Calculated properties

- (10-10) BaCdOTe surface (space group P6₃mc): band alignment (HSE06, as a correction to r²SCAN+rVV10) HER driving force of conduction-band electrons at pH 7 from HSE06 1.73 eV, depth of the valence band edge below the water oxidation level at pH 7 with the HSE06 hybrid functional -0.30 eV, limiting overpotential available for splitting neutral water on the most stable crystal face at the HSE06 level -0.30 eV
- HgCd2SeS2 (space group Cmc21), (100) surface: band alignment (HSE06, as a correction to r²SCAN+rVV10) HER driving force of conduction-band electrons at pH 7 from HSE06 -0.93 eV, depth of the valence band edge below the water oxidation level at pH 7 with the HSE06 hybrid functional 1.09 eV, limiting overpotential available for splitting neutral water on the most stable crystal face at the HSE06 level -0.93 eV
- ZnGaAsS (space group Pca21), (120) surface, against: water: band alignment (HSE06, as a correction to r²SCAN+rVV10) HER driving force of conduction-band electrons at pH 7 from HSE06 0.67 eV, depth of the valence band edge below the water oxidation level at pH 7 with the HSE06 hybrid functional 0.59 eV, min(HER margin, OER margin) at pH = 7 from HSE06 0.59 eV
- (010) CuCdGaS₃ surface (space group Cm): band alignment (HSE06, as a correction to r²SCAN+rVV10) HER driving force of conduction-band electrons at pH 7 from HSE06 -0.14 eV, depth of the valence band edge below the water oxidation level at pH 7 with the HSE06 hybrid functional 0.38 eV, limiting overpotential available for splitting neutral water on the most stable crystal face at the HSE06 level -0.14 eV
- AgAlTe₂ (silver aluminum telluride) (space group I-42d), (110) facet: band alignment (HSE06, as a correction to r²SCAN+rVV10) HER driving force of conduction-band electrons at pH 7 from HSE06 0.48 eV, depth of the valence band edge below the water oxidation level at pH 7 with the HSE06 hybrid functional 0.41 eV, limiting overpotential available for splitting neutral water on the most stable crystal face at the HSE06 level 0.41 eV
- Cu2ZnSiSeS3 (space group Cm), (001) surface: band alignment (HSE06, as a correction to r²SCAN+rVV10) HER driving force of conduction-band electrons at pH 7 from HSE06 1.07 eV, depth of the valence band edge below the water oxidation level at pH 7 with the HSE06 hybrid functional 0.02 eV, limiting overpotential available for splitting neutral water on the most stable crystal face at the HSE06 level 0.02 eV
- (110) ordered ZnTe₀.₂₅Se₀.₇₅ surface (space group P-43m): band alignment (HSE06, as a correction to r²SCAN+rVV10) HER driving force of conduction-band electrons at pH 7 from HSE06 0.17 eV, depth of the valence band edge below the water oxidation level at pH 7 with the HSE06 hybrid functional 0.77 eV, limiting overpotential available for splitting neutral water on the most stable crystal face at the HSE06 level 0.17 eV
- LiMgInO3 (space group Imm2), (010) surface: band alignment (HSE06, as a correction to r²SCAN+rVV10) HER driving force of conduction-band electrons at pH 7 from HSE06 2.05 eV, depth of the valence band edge below the water oxidation level at pH 7 with the HSE06 hybrid functional 0.98 eV, limiting overpotential available for splitting neutral water on the most stable crystal face at the HSE06 level 0.98 eV
- SiAs4Se8 (space group C2), (001) surface, against: water: band alignment (HSE06, as a correction to r²SCAN+rVV10) HER driving force of conduction-band electrons at pH 7 from HSE06 -0.09 eV, depth of the valence band edge below the water oxidation level at pH 7 with the HSE06 hybrid functional 0.51 eV, limiting overpotential available for splitting neutral water on the most stable crystal face at the HSE06 level -0.09 eV
- (100) layered perovskite Ca₃Ti₂O₇ surface: band alignment (HSE06, as a correction to r²SCAN+rVV10) HER driving force of conduction-band electrons at pH 7 from HSE06 2.78 eV, depth of the valence band edge below the water oxidation level at pH 7 with the HSE06 hybrid functional 0.06 eV, limiting overpotential available for splitting neutral water on the most stable crystal face at the HSE06 level 0.06 eV
- Bi₂Te₃ (bismuth telluride) (space group Pnma), (100) facet: band alignment (HSE06, as a correction to r²SCAN+rVV10) HER driving force of conduction-band electrons at pH 7 from HSE06 -0.08 eV, depth of the valence band edge below the water oxidation level at pH 7 with the HSE06 hybrid functional -0.45 eV, limiting overpotential available for splitting neutral water on the most stable crystal face at the HSE06 level -0.45 eV
- BiCdSe2Br (space group Pnma), (101) surface: band alignment (HSE06, as a correction to r²SCAN+rVV10) HER driving force of conduction-band electrons at pH 7 from HSE06 -0.26 eV, depth of the valence band edge below the water oxidation level at pH 7 with the HSE06 hybrid functional 1.23 eV, limiting overpotential available for splitting neutral water on the most stable crystal face at the HSE06 level -0.26 eV
- chalcopyrite CuGaS2 (space group I-42d), (110) surface, against: water: band alignment (HSE06, as a correction to r²SCAN+rVV10) HER driving force of conduction-band electrons at pH 7 from HSE06 0.23 eV, depth of the valence band edge below the water oxidation level at pH 7 with the HSE06 hybrid functional 0.75 eV, limiting overpotential available for splitting neutral water on the most stable crystal face at the HSE06 level 0.23 eV
- (111) BaSn₂O₃ surface (space group C2/c): band alignment (HSE06, as a correction to r²SCAN+rVV10) HER driving force of conduction-band electrons at pH 7 from HSE06 1.71 eV, depth of the valence band edge below the water oxidation level at pH 7 with the HSE06 hybrid functional -1.30 eV, limiting overpotential available for splitting neutral water on the most stable crystal face at the HSE06 level -1.30 eV
- (010) AgMgGaTe₃ surface (space group Cm): band alignment (HSE06, as a correction to r²SCAN+rVV10) HER driving force of conduction-band electrons at pH 7 from HSE06 -0.02 eV, depth of the valence band edge below the water oxidation level at pH 7 with the HSE06 hybrid functional -0.06 eV, limiting overpotential available for splitting neutral water on the most stable crystal face at the HSE06 level -0.06 eV
- (110) Rb₂CdSnTe₄ surface (space group I-42m): band alignment (HSE06, as a correction to r²SCAN+rVV10) (remark: about 2.1 eV less on a face of like energy) HER driving force of conduction-band electrons at pH 7 from HSE06 1.93 eV
- (100) cubic barium titanate surface (space group Pm-3m), against: water: band alignment (HSE06, as a correction to r²SCAN+rVV10) (remark: from the mean of two faces 4.0 eV apart; the crystal distorts in a learned potential) HER driving force of conduction-band electrons at pH 7 from HSE06 1.62 eV, depth of the valence band edge below the water oxidation level at pH 7 with the HSE06 hybrid functional 0.40 eV, min(HER margin, OER margin) at pH = 7 from HSE06 0.40 eV
- ZnPo (space group F-43m), (110) surface: band alignment (HSE06, as a correction to r²SCAN+rVV10) HER driving force of conduction-band electrons at pH 7 from HSE06 -0.50 eV, depth of the valence band edge below the water oxidation level at pH 7 with the HSE06 hybrid functional -0.19 eV, limiting overpotential available for splitting neutral water on the most stable crystal face at the HSE06 level -0.50 eV
- (110) CuZn₂GaTe₄ surface (space group I-42m): band alignment (HSE06, as a correction to r²SCAN+rVV10) HER driving force of conduction-band electrons at pH 7 from HSE06 0.42 eV, depth of the valence band edge below the water oxidation level at pH 7 with the HSE06 hybrid functional 0.10 eV, limiting overpotential available for splitting neutral water on the most stable crystal face at the HSE06 level 0.10 eV
- (111) SrYScTe₄ surface (space group P2/m): band alignment (HSE06, as a correction to r²SCAN+rVV10) HER driving force of conduction-band electrons at pH 7 from HSE06 -0.03 eV, depth of the valence band edge below the water oxidation level at pH 7 with the HSE06 hybrid functional -0.37 eV, limiting overpotential available for splitting neutral water on the most stable crystal face at the HSE06 level -0.37 eV
- NaMg4P3 (space group P4/mmm), (001) surface, against: water: band alignment (HSE06, as a correction to r²SCAN+rVV10) (remark: the crystal distorts in a learned potential) HER driving force of conduction-band electrons at pH 7 from HSE06 1.27 eV, depth of the valence band edge below the water oxidation level at pH 7 with the HSE06 hybrid functional -1.07 eV, min(HER margin, OER margin) at pH = 7 from HSE06 -1.07 eV
- (110) AgCdGaTe₃ surface (space group I-42d), against: water: band alignment (HSE06, as a correction to r²SCAN+rVV10) HER driving force of conduction-band electrons at pH 7 from HSE06 -0.09 eV, depth of the valence band edge below the water oxidation level at pH 7 with the HSE06 hybrid functional 0.20 eV, limiting overpotential available for splitting neutral water on the most stable crystal face at the HSE06 level -0.09 eV
- (11-1) Cd₂AsCl₂ surface (space group P2₁/c): band alignment (HSE06, as a correction to r²SCAN+rVV10) (remark: about 0.6 eV more on a face of like energy) HER driving force of conduction-band electrons at pH 7 from HSE06 0.13 eV
- Cd₃SiO₅ (tricadmium silicate) (space group P4/nmm), (101) facet: band alignment (HSE06, as a correction to r²SCAN+rVV10) HER driving force of conduction-band electrons at pH 7 from HSE06 -0.36 eV, depth of the valence band edge below the water oxidation level at pH 7 with the HSE06 hybrid functional 1.68 eV, limiting overpotential available for splitting neutral water on the most stable crystal face at the HSE06 level -0.36 eV